Relaxed structures from a DFT study of these cases:
- a regular C-C bond with added F near the interface of SiO2 on the polar faces of 4H-SiC (model 4)
- a regular C-C bond near the interface of SiO2 on the polar faces of 4H-SiC (model 4)

They can include metastable forms and reference structures, such as a clean host or a free molecule. Learned potentials proposed many of the starting structures, and made any amorphous part.

A periodic cell (C92FH8O62Si118, charge +1), relaxed in HSE06:
281
Lattice="11.0972 0 0 -0.4268 11.089 0 -0.2095 -0.4619 25.8273" pbc="T T T"
C 10.213 9.211 0.564
C 1.644 0.391 0.728
C 9.736 1.122 0.731
C 6.709 1.918 0.699
C 0.761 3.329 0.725
C 8.884 4.121 0.661
C 7.174 9.961 0.678
C 3.768 2.572 0.846
C 5.921 4.713 0.819
C 2.943 5.533 0.794
C -0.043 6.28 0.777
C 8.044 7.029 0.808
C 5.068 7.735 0.842
C 2.184 8.562 0.772
C 4.179 10.663 0.761
Si 6.316 0.15 1.262
Si 8.449 2.372 1.306
Si 1.679 6.79 1.318
Si 9.768 7.52 1.321
Si 0.803 9.743 1.32
Si 8.917 10.456 1.261
Si 3.347 0.839 1.389
Si 0.349 1.607 1.354
Si 2.477 3.816 1.367
Si 10.593 4.569 1.352
Si 7.625 5.303 1.387
Si 4.644 6.003 1.374
Si 6.769 8.239 1.391
Si 5.444 3.055 1.528
Si 3.84 8.969 1.529
C 6.349 0.126 3.202
C 0.361 1.597 3.244
C 8.469 2.348 3.22
C 10.6 4.557 3.246
C 1.66 6.79 3.231
C 9.762 7.523 3.229
C 0.792 9.722 3.224
C 8.909 10.459 3.188
C 3.352 0.844 3.277
C 2.488 3.811 3.266
C 7.623 5.292 3.276
C 4.654 6.015 3.275
C 6.774 8.256 3.276
C 5.475 3.058 3.362
C 3.807 8.983 3.362
Si 9.747 1.102 3.841
Si -0.055 6.29 3.85
Si 7.201 9.985 3.85
Si 1.639 0.359 3.867
Si 6.779 1.831 3.886
Si 3.756 2.571 3.912
Si 0.779 3.323 3.87
Si 8.902 4.06 3.876
Si 5.924 4.796 3.915
Si 2.929 5.541 3.866
Si 8.06 7.023 3.876
Si 5.084 7.74 3.918
Si 2.073 8.497 3.887
Si 10.181 9.238 3.852
Si 4.228 10.724 3.895
C 9.747 1.1 5.746
C -0.062 6.281 5.746
C 10.178 9.24 5.748
C 1.64 0.361 5.758
C 6.777 1.834 5.778
C 3.771 2.574 5.789
C 0.781 3.318 5.758
C 8.902 4.053 5.767
C 5.923 4.797 5.79
C 2.926 5.541 5.755
C 8.052 7.017 5.767
C 5.071 7.751 5.794
C 2.067 8.499 5.771
C 7.197 9.983 5.752
C 4.22 10.721 5.779
Si 8.051 0.606 6.4
Si 5.068 1.347 6.404
Si 2.059 2.091 6.385
Si 10.177 2.821 6.392
Si 7.202 3.56 6.405
Si 4.207 4.307 6.382
Si 1.215 5.045 6.369
Si 9.33 5.78 6.382
Si 6.345 6.52 6.407
Si 3.353 7.263 6.388
Si 0.358 8.006 6.382
Si 8.472 8.747 6.381
Si 5.496 9.485 6.402
Si 2.504 10.226 6.386
Si 10.601 10.964 6.378
C -0.068 -0.119 8.277
C 8.046 0.607 8.304
C 5.068 1.342 8.302
C 2.062 2.099 8.274
C 10.177 2.818 8.303
C 7.202 3.56 8.308
C 4.21 4.301 8.265
C 1.215 5.042 8.259
C 9.322 5.777 8.277
C 6.33 6.519 8.296
C 3.352 7.261 8.279
C 0.356 8.006 8.279
C 8.465 8.745 8.279
C 5.492 9.485 8.308
C 2.503 10.227 8.282
Si 1.646 0.377 8.877
Si 9.744 1.093 8.931
Si 6.771 1.839 8.929
Si 3.778 2.579 8.859
Si 0.784 3.331 8.901
Si 8.911 4.058 8.928
Si 5.91 4.789 8.898
Si 2.926 5.525 8.865
Si -0.065 6.268 8.876
Si 8.036 7.012 8.886
Si 5.053 7.76 8.912
Si 2.073 8.495 8.883
Si 10.171 9.248 8.887
Si 7.201 9.975 8.931
Si 4.206 10.707 8.925
C 3.78 2.572 10.734
C 2.931 5.509 10.744
C 1.649 0.39 10.758
C 9.732 1.088 10.841
C 6.767 1.84 10.843
C 0.783 3.337 10.813
C 8.915 4.06 10.838
C 5.9 4.781 10.796
C -0.06 6.264 10.752
C 8.027 7.008 10.758
C 5.048 7.764 10.809
C 2.073 8.49 10.762
C 10.174 9.253 10.768
C 7.199 9.978 10.837
C 4.202 10.703 10.849
Si 1.654 6.746 11.342
Si 9.752 7.508 11.318
Si 0.8 9.745 11.345
Si 3.352 0.876 11.38
Si 0.347 1.601 11.398
Si 5.457 3.056 11.391
Si 2.514 3.785 11.361
Si 7.608 5.284 11.411
Si 4.618 6.031 11.383
Si 6.768 8.249 11.426
Si 6.346 0.112 11.477
Si 8.475 2.344 11.487
Si 10.617 4.584 11.49
Si 3.748 8.968 11.474
Si 8.904 10.44 11.514
C 9.749 7.5 13.135
C 1.7 6.678 13.183
C 0.851 9.801 13.183
C 0.322 1.604 13.251
C 2.675 3.611 13.329
C 7.557 5.259 13.294
C 4.598 6.037 13.252
C 6.776 8.239 13.317
C 6.345 0.111 13.377
C 3.402 1.088 13.366
C 8.438 2.355 13.408
C 5.231 2.987 13.382
C 3.723 8.978 13.442
C 3.769 2.563 13.494
C 10.657 4.6 13.491
C 8.914 10.403 13.539
Si 8.096 7.007 13.815
Si 1.629 0.422 13.855
Si 5.795 4.787 13.886
Si 2.947 5.462 13.858
Si 0.002 6.473 13.925
Si 5.085 7.716 13.922
Si 1.898 8.419 13.914
Si 10.35 9.097 13.927
Si 9.753 1.098 13.995
Si 6.716 1.835 14.016
Si 0.838 3.252 13.954
Si 8.86 4.106 14.021
Si 4.198 10.749 13.969
Si 7.134 9.927 14.069
C 0.386 8.007 15.13
O 8.437 6.972 15.421
O 1.421 0.4 15.486
O 5.639 4.897 15.509
O 2.8 5.411 15.483
O 5.358 7.495 15.532
O 10.016 1.211 15.622
O 6.902 1.942 15.633
O 0.844 2.998 15.589
O 8.612 4.353 15.641
O 4.227 10.623 15.596
O 6.745 9.867 15.69
F 3.535 2.205 15.992
Si 0.432 1.515 16.165
H 0.388 8.07 16.211
Si 8.461 5.747 16.487
Si 5.608 6.205 16.493
H 3.303 2.895 16.588
Si 5.424 10.211 16.616
Si 2.9 5.496 17.093
Si 6.751 1.847 17.243
O 7.039 6.02 17.274
O 9.784 5.751 17.397
O 1.446 6.051 17.529
O 4.295 6.268 17.451
O 6.194 0.381 17.55
O 0.547 1.453 17.746
O 5.66 2.942 17.672
O 3.268 4.062 17.795
O 4.86 9.197 17.764
O 8.069 1.944 18.189
Si -0.022 6.208 18.238
O -0.317 7.771 18.545
Si 4.528 3.453 18.686
O 10.511 10.386 19.131
Si 0.243 0.877 19.224
Si 4.58 9.618 19.323
O 3.947 -0.259 19.478
O 3.769 2.292 19.451
O 0.041 5.251 19.557
Si -0.009 8.955 19.608
O 5.355 4.374 19.734
O 10.124 1.772 19.822
Si 8.503 1.95 19.769
O 1.589 9.015 19.76
O 5.968 9.985 20.002
O 1.603 0.962 20.094
Si 3.218 0.986 20.188
O 2.238 6.475 20.228
O 4.024 8.363 20.187
O 7.894 3.367 20.323
Si 2.525 8.024 20.627
O 7.948 0.759 20.73
Si 1.075 5.467 20.768
Si 6.447 3.901 20.862
O 8.261 9.286 20.948
O 10.571 8.48 21.064
Si 7.064 10.342 21.093
O 1.799 4.167 21.408
O 5.813 2.606 21.581
O 8.58 6.76 21.738
O 3.648 1.121 21.752
Si 9.16 8.267 21.801
O 6.581 5.134 21.886
O 0.385 6.188 22.038
O 2.143 8.209 22.203
Si 4.581 2.19 22.518
O 6.54 10.064 22.605
Si 7.503 6.114 22.767
O 3.803 3.546 22.929
Si 2.443 4.377 22.901
Si 1.384 7.028 23.032
O 2.597 5.953 23.307
O 6.639 7.38 23.385
O 9.205 8.573 23.404
Si 6.244 8.944 23.744
O 5.206 1.576 23.887
O 8.243 5.187 23.912
O 4.64 9.032 23.974
O 0.977 1.425 24.131
O 7.657 2.562 24.069
O 10.127 3.273 24.112
O 1.495 3.902 24.091
O -0.01 10.058 24.093
O 2.972 -0.342 24.167
O 0.336 7.47 24.183
Si 10.381 8.681 24.523
Si 8.657 3.742 24.596
Si 1.473 0.005 24.7
Si 0.474 2.846 24.704
Si 6.273 2.29 24.875
Si 3.465 9.625 24.898
O 7.034 9.456 25.066
O 5.745 3.843 25.247
O 2.452 8.334 25.231
H 9.535 0.673 25.46
H 2.766 5.079 25.532
H -0.255 5.807 25.51
H 7.796 6.56 25.545
H 3.628 2.12 25.581
H 4.797 7.283 25.578

A periodic cell (C92FH8O62Si118, charge +1), relaxed in HSE06:
281
Lattice="11.0972 0 0 -0.4268 11.089 0 -0.2095 -0.4619 25.8273" pbc="T T T"
C 10.213 9.212 0.566
C 1.643 0.393 0.731
C 9.735 1.124 0.734
C 6.708 1.919 0.701
C 0.759 3.33 0.728
C 8.882 4.124 0.66
C 7.174 9.96 0.682
C 3.767 2.575 0.848
C 5.92 4.714 0.819
C 2.943 5.535 0.796
C -0.044 6.282 0.78
C 8.044 7.031 0.807
C 5.068 7.737 0.845
C 2.184 8.565 0.776
C 4.179 10.666 0.764
Si 6.316 0.151 1.265
Si 8.447 2.374 1.306
Si 1.68 6.793 1.321
Si 9.768 7.522 1.323
Si 0.802 9.746 1.323
Si 8.917 10.457 1.263
Si 3.347 0.842 1.392
Si 0.348 1.609 1.357
Si 2.476 3.818 1.369
Si 10.591 4.571 1.353
Si 7.624 5.305 1.387
Si 4.644 6.005 1.375
Si 6.769 8.24 1.395
Si 5.443 3.057 1.531
Si 3.84 8.972 1.532
C 6.351 0.129 3.205
C 0.362 1.6 3.247
C 8.469 2.351 3.222
C 10.601 4.56 3.248
C 1.662 6.793 3.234
C 9.763 7.527 3.231
C 0.794 9.727 3.227
C 8.911 10.462 3.189
C 3.354 0.848 3.281
C 2.489 3.814 3.269
C 7.622 5.295 3.277
C 4.655 6.018 3.277
C 6.776 8.258 3.279
C 5.476 3.061 3.366
C 3.809 8.988 3.366
Si 9.748 1.104 3.842
Si 1.641 0.364 3.871
Si 6.78 1.833 3.89
Si 3.757 2.575 3.917
Si 0.781 3.326 3.873
Si 8.902 4.063 3.877
Si 5.924 4.799 3.918
Si 2.931 5.544 3.869
Si -0.054 6.294 3.85
Si 8.06 7.026 3.878
Si 5.086 7.743 3.92
Si 2.074 8.502 3.889
Si 10.183 9.242 3.854
Si 7.203 9.987 3.851
Si 4.231 10.729 3.901
C 9.751 1.103 5.747
C -0.061 6.287 5.746
C 1.645 0.369 5.764
C 6.779 1.837 5.785
C 3.773 2.58 5.795
C 0.783 3.323 5.761
C 8.902 4.057 5.767
C 5.923 4.799 5.795
C 2.928 5.546 5.76
C 8.053 7.021 5.77
C 5.075 7.754 5.795
C 2.07 8.507 5.772
C 10.182 9.246 5.751
C 7.202 9.985 5.755
C 4.225 10.727 5.787
Si 8.056 0.609 6.402
Si 5.068 1.356 6.417
Si 2.063 2.098 6.395
Si 10.176 2.824 6.39
Si 7.202 3.563 6.408
Si 4.207 4.31 6.392
Si 1.215 5.051 6.37
Si 9.332 5.784 6.381
Si 6.347 6.522 6.41
Si 3.356 7.271 6.388
Si 0.362 8.012 6.382
Si 8.478 8.75 6.383
Si 5.502 9.487 6.404
Si 2.508 10.234 6.39
Si 10.608 10.97 6.383
C -0.054 -0.111 8.284
C 8.056 0.606 8.305
C 5.067 1.354 8.323
C 2.066 2.112 8.288
C 10.172 2.822 8.295
C 7.2 3.561 8.311
C 4.207 4.308 8.278
C 1.214 5.052 8.256
C 9.324 5.78 8.276
C 6.333 6.517 8.301
C 3.355 7.274 8.276
C 0.362 8.014 8.279
C 8.477 8.745 8.282
C 5.503 9.485 8.308
C 2.513 10.239 8.285
Si 1.661 0.389 8.891
Si 9.755 1.098 8.931
Si 6.782 1.837 8.932
Si 3.774 2.594 8.902
Si 0.774 3.342 8.898
Si 8.908 4.061 8.923
Si 5.908 4.786 8.908
Si 2.923 5.542 8.864
Si -0.064 6.276 8.874
Si 8.041 7.012 8.886
Si 5.058 7.759 8.912
Si 2.078 8.51 8.881
Si 10.184 9.256 8.89
Si 7.213 9.974 8.928
Si 4.22 10.708 8.927
C 2.918 5.54 10.729
C 1.68 0.409 10.779
C 9.757 1.093 10.846
C 6.788 1.828 10.84
C 3.767 2.6 10.805
C 0.758 3.357 10.789
C 8.903 4.066 10.834
C 5.894 4.767 10.81
C -0.065 6.281 10.75
C 8.031 7.005 10.76
C 5.056 7.753 10.813
C 2.079 8.516 10.761
C 10.195 9.265 10.774
C 7.222 9.968 10.835
C 4.23 10.696 10.844
Si 1.647 6.78 11.331
Si 9.753 7.523 11.319
Si 3.401 0.876 11.405
Si 0.375 1.626 11.403
Si 5.474 3.028 11.418
Si 2.459 3.845 11.389
Si 7.595 5.282 11.413
Si 4.606 6.015 11.386
Si 6.777 8.241 11.421
Si 0.817 9.774 11.362
Si 6.377 0.097 11.469
Si 8.496 2.344 11.475
Si 10.595 4.603 11.48
Si 3.761 8.962 11.463
Si 8.924 10.446 11.508
C 9.73 7.541 13.135
C 1.647 6.803 13.169
C 0.865 9.866 13.213
C 0.391 1.651 13.265
C 2.318 3.96 13.254
C 7.52 5.258 13.3
C 4.569 5.985 13.261
C 6.78 8.221 13.314
C 6.405 0.07 13.384
C 3.536 0.963 13.353
C 8.52 2.354 13.404
C 5.385 2.894 13.368
C 3.74 8.92 13.436
C 10.553 4.668 13.487
C 8.943 10.414 13.537
H 3.036 3.301 13.71
Si 8.095 7.001 13.816
Si 1.697 0.463 13.9
C 4.288 2.092 13.897
Si 5.792 4.755 13.927
Si 2.844 5.602 13.872
Si -0.03 6.525 13.924
Si 5.101 7.661 13.919
Si 1.879 8.474 13.933
Si 10.354 9.129 13.928
Si 9.831 1.094 13.995
Si 6.885 1.76 14.039
Si 0.717 3.376 13.964
Si 8.826 4.133 14.023
Si 4.293 10.605 13.986
Si 7.184 9.89 14.071
C 0.368 8.047 15.146
F 4.089 2.267 15.194
O 8.445 6.957 15.42
O 1.558 0.542 15.531
O 5.622 4.873 15.54
O 2.796 5.517 15.497
O 5.376 7.473 15.53
O 10.089 1.182 15.622
O 6.999 1.877 15.65
O 0.803 3.085 15.597
O 8.578 4.341 15.647
O 4.294 10.554 15.611
O 6.808 9.818 15.695
Si 0.474 1.59 16.187
H 0.341 8.108 16.227
Si 8.453 5.738 16.495
Si 5.594 6.192 16.516
Si 5.496 10.145 16.639
Si 2.891 5.497 17.113
Si 6.765 1.809 17.258
O 7.035 6.017 17.282
O 9.779 5.736 17.396
O 1.433 6.064 17.544
O 4.291 6.28 17.47
O 6.268 0.321 17.558
O 5.58 2.837 17.582
O 0.559 1.496 17.767
O 3.242 4.088 17.827
O 4.91 9.151 17.787
O 8.054 1.972 18.224
Si -0.033 6.205 18.244
O -0.345 7.768 18.547
Si 4.494 3.415 18.626
O 10.519 10.387 19.111
Si 0.252 0.878 19.23
Si 4.587 9.595 19.335
O 3.762 2.268 19.442
O 3.947 -0.283 19.453
O 0.02 5.251 19.565
Si -0.016 8.953 19.602
O 5.4 4.308 19.651
O 1.584 8.996 19.749
O 10.13 1.762 19.837
Si 8.512 1.954 19.799
O 5.957 9.986 20.032
O 1.608 0.935 20.105
Si 3.226 0.963 20.179
O 2.229 6.46 20.238
O 4.019 8.345 20.196
O 7.921 3.371 20.362
Si 2.516 8.01 20.628
O 7.949 0.758 20.746
Si 6.446 3.895 20.836
Si 1.059 5.458 20.773
O 8.258 9.286 20.954
O 10.567 8.487 21.062
Si 7.064 10.343 21.111
O 1.774 4.154 21.414
O 5.811 2.611 21.576
O 3.669 1.094 21.741
O 8.574 6.759 21.732
O 6.556 5.149 21.845
Si 9.159 8.264 21.802
O 0.373 6.186 22.042
O 2.133 8.205 22.203
Si 4.583 2.181 22.507
O 6.547 10.068 22.623
Si 7.485 6.109 22.745
O 3.791 3.53 22.914
Si 2.435 4.367 22.898
Si 1.378 7.021 23.032
O 2.592 5.945 23.3
O 6.628 7.376 23.375
O 9.206 8.564 23.405
Si 6.24 8.939 23.748
O 5.206 1.576 23.882
O 8.218 5.176 23.893
O 4.636 9.034 23.976
O 0.963 1.422 24.134
O 7.658 2.554 24.073
O 10.125 3.284 24.112
O 1.5 3.897 24.101
O -0.009 10.054 24.095
O 2.969 -0.338 24.17
O 0.338 7.466 24.189
Si 10.382 8.677 24.525
Si 8.65 3.743 24.591
Si 1.469 0.005 24.702
Si 0.469 2.847 24.707
Si 6.27 2.288 24.875
Si 3.463 9.628 24.9
O 7.034 9.44 25.072
O 5.743 3.841 25.247
O 2.452 8.337 25.235
H 9.536 0.675 25.462
H 2.764 5.081 25.534
H -0.254 5.809 25.513
H 7.796 6.563 25.544
H 3.627 2.122 25.583
H 4.797 7.286 25.581

A periodic cell (C92FH8O62Si118, net moment 1 μB), relaxed in HSE06:
281
Lattice="11.0972 0 0 -0.4268 11.089 0 -0.2095 -0.4619 25.8273" pbc="T T T"
C 10.215 9.212 0.56
C 1.645 0.392 0.724
C 9.737 1.123 0.727
C 6.71 1.918 0.694
C 0.762 3.329 0.72
C 8.884 4.121 0.657
C 7.175 9.962 0.677
C 3.769 2.573 0.84
C 5.922 4.714 0.815
C 2.945 5.532 0.789
C -0.042 6.281 0.771
C 8.046 7.03 0.803
C 5.069 7.735 0.837
C 2.185 8.562 0.768
C 4.181 10.664 0.756
Si 6.317 0.15 1.262
Si 8.449 2.372 1.304
Si 10.594 4.57 1.349
Si 1.681 6.79 1.316
Si 9.77 7.52 1.319
Si 0.805 9.744 1.319
Si 8.918 10.457 1.261
Si 3.349 0.84 1.387
Si 0.35 1.607 1.352
Si 2.478 3.816 1.365
Si 7.626 5.303 1.385
Si 4.645 6.004 1.371
Si 6.77 8.239 1.389
Si 5.445 3.056 1.526
Si 3.841 8.969 1.527
C 6.35 0.127 3.198
C 0.362 1.597 3.238
C 8.469 2.348 3.215
C 10.602 4.557 3.24
C 1.662 6.79 3.226
C 9.764 7.523 3.223
C 0.794 9.723 3.219
C 8.91 10.459 3.183
C 3.354 0.844 3.272
C 2.489 3.811 3.261
C 7.624 5.292 3.27
C 4.656 6.015 3.27
C 6.775 8.256 3.271
C 5.477 3.058 3.357
C 3.809 8.984 3.357
Si 9.748 1.102 3.84
Si -0.054 6.29 3.849
Si 7.202 9.985 3.849
Si 1.64 0.36 3.867
Si 6.78 1.831 3.887
Si 3.758 2.571 3.912
Si 0.781 3.323 3.87
Si 8.903 4.06 3.875
Si 5.925 4.796 3.914
Si 2.931 5.541 3.866
Si 8.061 7.024 3.874
Si 5.085 7.74 3.916
Si 2.074 8.497 3.886
Si 10.182 9.238 3.85
Si 4.229 10.725 3.896
C 9.748 1.101 5.738
C 2.928 5.54 5.75
C -0.061 6.281 5.739
C 10.18 9.241 5.741
C 7.198 9.983 5.745
C 1.642 0.362 5.753
C 6.778 1.834 5.773
C 3.772 2.575 5.782
C 0.782 3.318 5.752
C 8.903 4.053 5.76
C 5.924 4.797 5.785
C 8.053 7.017 5.76
C 5.073 7.751 5.786
C 2.068 8.5 5.764
C 4.222 10.722 5.774
Si 8.052 0.607 6.4
Si 5.068 1.349 6.409
Si 2.062 2.092 6.389
Si 10.178 2.821 6.392
Si 7.203 3.56 6.406
Si 4.208 4.305 6.386
Si 1.217 5.045 6.37
Si 9.331 5.78 6.381
Si 6.346 6.521 6.406
Si 3.355 7.263 6.387
Si 0.36 8.006 6.381
Si 8.473 8.747 6.379
Si 5.497 9.485 6.402
Si 2.505 10.227 6.387
Si 10.602 10.965 6.377
C -0.067 -0.118 8.268
C 8.047 0.607 8.295
C 5.068 1.343 8.299
C 2.066 2.1 8.271
C 10.177 2.818 8.293
C 7.202 3.56 8.301
C 4.211 4.298 8.263
C 1.217 5.042 8.252
C 9.323 5.777 8.27
C 6.331 6.519 8.287
C 3.354 7.261 8.27
C 0.357 8.006 8.271
C 8.466 8.745 8.271
C 5.494 9.484 8.3
C 2.505 10.227 8.275
Si 1.648 0.378 8.88
Si 9.746 1.093 8.93
Si 6.772 1.838 8.933
Si 3.78 2.578 8.886
Si 0.785 3.331 8.905
Si 8.911 4.057 8.927
Si 5.91 4.789 8.902
Si 2.929 5.524 8.869
Si -0.063 6.267 8.875
Si 8.036 7.012 8.883
Si 5.055 7.759 8.912
Si 2.076 8.496 8.881
Si 10.172 9.249 8.883
Si 7.201 9.977 8.93
Si 4.208 10.708 8.931
C 1.65 0.389 10.746
C 2.933 5.51 10.733
C -0.058 6.264 10.745
C 9.735 1.089 10.834
C 6.77 1.839 10.828
C 3.782 2.57 10.755
C 0.782 3.337 10.799
C 8.915 4.061 10.829
C 5.902 4.783 10.784
C 8.028 7.01 10.751
C 5.049 7.761 10.804
C 2.075 8.489 10.754
C 10.174 9.253 10.757
C 7.2 9.979 10.832
C 4.204 10.701 10.837
Si 1.66 6.744 11.337
Si 9.754 7.508 11.311
Si 0.802 9.748 11.334
Si 3.352 0.871 11.42
Si 0.355 1.603 11.394
Si 5.463 3.056 11.428
Si 2.512 3.786 11.394
Si 7.604 5.284 11.405
Si 4.618 6.024 11.383
Si 6.768 8.25 11.421
Si 6.343 0.117 11.475
Si 8.472 2.344 11.479
Si 10.62 4.579 11.485
Si 3.751 8.971 11.47
Si 8.906 10.442 11.508
C 9.748 7.504 13.125
C 0.333 1.607 13.246
C 1.7 6.681 13.176
C 0.846 9.793 13.166
C 2.651 3.639 13.317
C 7.561 5.267 13.287
C 4.598 6.027 13.252
C 6.774 8.243 13.311
C 6.339 0.12 13.376
C 3.39 1.054 13.363
C 8.443 2.36 13.396
C 5.271 2.999 13.365
C 3.724 8.974 13.435
C 10.656 4.601 13.487
C 8.915 10.408 13.528
C 3.769 2.567 13.588
Si 8.097 7.011 13.803
Si 1.641 0.41 13.851
Si 0.861 3.264 13.949
Si 5.802 4.768 13.884
Si 2.937 5.448 13.858
Si 0.002 6.474 13.912
Si 5.082 7.71 13.913
Si 1.897 8.419 13.898
Si 10.351 9.101 13.915
Si 9.758 1.109 13.979
Si 6.711 1.859 14.007
Si 8.864 4.111 14.008
Si 4.177 10.755 13.967
Si 7.13 9.937 14.057
C 0.384 8.01 15.119
O 8.441 6.982 15.411
O 1.353 0.344 15.473
O 5.654 4.906 15.512
O 2.816 5.438 15.493
O 5.362 7.505 15.528
O 9.994 1.237 15.609
O 6.92 1.934 15.634
O 0.868 2.979 15.587
O 8.621 4.361 15.633
O 4.238 10.61 15.597
O 6.762 9.87 15.687
Si 0.419 1.501 16.147
H 0.389 8.076 16.2
Si 8.468 5.756 16.472
Si 5.62 6.215 16.485
F 3.268 1.81 16.595
Si 5.438 10.212 16.606
H 3.055 2.679 16.864
Si 2.917 5.513 17.095
Si 6.753 1.847 17.236
O 7.053 6.035 17.272
O 9.793 5.765 17.388
O 1.462 6.08 17.535
O 4.316 6.277 17.46
O 6.211 0.376 17.553
O 0.502 1.449 17.735
O 5.655 2.942 17.658
O 3.26 4.097 17.84
O 4.876 9.2 17.765
O 8.061 1.956 18.204
Si -0.012 6.222 18.224
O -0.316 7.782 18.553
Si 4.537 3.468 18.677
Si 0.24 0.887 19.216
O 10.507 10.394 19.15
Si 4.586 9.634 19.312
O 3.953 -0.243 19.468
O 3.797 2.326 19.494
O 0.05 5.265 19.548
Si -0.008 8.964 19.613
O 5.386 4.384 19.721
O 10.127 1.779 19.837
Si 8.507 1.956 19.775
O 1.589 9.028 19.768
O 5.967 9.999 20.009
O 1.611 0.983 20.071
Si 3.226 1.003 20.175
O 2.25 6.487 20.234
O 4.028 8.383 20.189
O 7.908 3.371 20.347
Si 2.533 8.038 20.627
O 7.957 0.764 20.742
Si 1.083 5.477 20.758
Si 6.454 3.906 20.862
O 8.257 9.284 20.95
O 10.574 8.487 21.072
Si 7.066 10.348 21.094
O 1.801 4.175 21.401
O 5.811 2.618 21.588
O 3.646 1.116 21.75
O 8.586 6.761 21.742
Si 9.162 8.27 21.802
O 6.58 5.14 21.89
O 0.392 6.194 22.031
O 2.15 8.217 22.206
Si 4.576 2.19 22.512
O 6.546 10.068 22.608
Si 7.507 6.116 22.767
O 3.792 3.54 22.934
Si 2.438 4.381 22.896
Si 1.387 7.033 23.027
O 2.6 5.957 23.305
O 6.643 7.382 23.386
O 9.203 8.577 23.405
Si 6.246 8.947 23.743
O 5.203 1.576 23.883
O 8.248 5.186 23.91
O 4.642 9.032 23.97
O 0.988 1.429 24.127
O 7.655 2.562 24.065
O 10.123 3.261 24.108
O 1.48 3.914 24.082
O -0.011 10.063 24.09
O 2.973 -0.344 24.163
O 0.337 7.475 24.176
Si 10.382 8.685 24.521
Si 8.656 3.739 24.594
Si 1.477 0.007 24.697
Si 0.474 2.847 24.701
Si 6.271 2.29 24.871
Si 3.467 9.625 24.895
O 7.034 9.459 25.064
O 5.745 3.844 25.242
O 2.453 8.334 25.226
H 9.535 0.673 25.455
H 2.767 5.079 25.526
H -0.253 5.807 25.505
H 7.798 6.561 25.54
H 3.629 2.12 25.575
H 4.798 7.283 25.573
